Computed values

Crystal, Space group, Case, Functional, Remark, Energy change of the overall reaction per etched atom [eV]
AlF3(s), R-3c, etch reaction AlF3(s) + 2 HCOOH(g) → AlF(HCOO)2(g) + 2 HF(g), RPBE//r2SCAN+rVV10, only r2SCAN+rVV10 has a lab check's verdict, 1.92